Computed values

ZnTlAsO4 in P21 by DFT (r2SCAN) => powder d 1.30 pm/V, largest d with pump and harmonic polarised alike 2.83 pm/V, Miller ratio 0.079 pm/V